Formula; Space group; Functional; Remark; Result
Cs2AsBrCl6; Fm-3m; HSE06; -; "calculated direct band gap 1.07 eV; calculated SOC-corrected band gap 0.43 eV; calculated minimum direct band gap with spin-orbit coupling 0.99 eV"
KCr(CO3)(PO4); #4; HSE06; -; calculated direct band gap 2.35 eV
Cu3Mg2SbO6; #167; HSE06; -; "calculated direct band gap 2.50 eV; calculated SOC-corrected band gap 2.50 eV; calculated minimum direct band gap with spin-orbit coupling 2.50 eV"
Lu2GeO5; C2/c; HSE06; -; "calculated direct band gap 5.55 eV; calculated SOC-corrected band gap 5.53 eV; calculated minimum direct band gap with spin-orbit coupling 5.53 eV"
Cs3NaBe2H8; #164; r2SCAN; -; calculated direct band gap 4.82 eV
Rb3Ho3ThTe8; R-3m; r2SCAN+rVV10; 4f levels left out; calculated direct band gap 1.59 eV
cubic SrZrO3; Pm-3m; HSE06; -; "calculated direct band gap 5.27 eV; calculated SOC-corrected band gap 4.84 eV"
bismuth zinc titanate; #107; HSE06; -; "calculated direct band gap 3.82 eV; calculated SOC-corrected band gap 2.41 eV; calculated minimum direct band gap with spin-orbit coupling 3.45 eV"
Er3CuGeS7; #173; r2SCAN; 4f levels left out; calculated direct band gap 2.04 eV
SrLaAgTeSe2; #63; HSE06; -; "calculated direct band gap 2.01 eV; calculated SOC-corrected band gap 1.83 eV; calculated minimum direct band gap with spin-orbit coupling 1.88 eV"
EuMn2O5; #55; HSE06; -; calculated direct band gap 2.19 eV
BaCdSbH; #129; HSE06; -; "calculated direct band gap 0.37 eV; calculated SOC-corrected band gap 0.23 eV; calculated minimum direct band gap with spin-orbit coupling 0.23 eV"
CuMn3Br8; #12; HSE06; -; calculated direct band gap 1.36 eV
SmCdB5O10; #14; HSE06; 4f levels left out; calculated direct band gap 6.61 eV
C12H13N3O3; #2; HSE06; -; "calculated direct band gap 2.35 eV; calculated SOC-corrected band gap 2.30 eV"
GdYCu2O2Te2; #99; r2SCAN; -; "calculated direct band gap 1.59 eV; calculated SOC-corrected band gap 1.37 eV"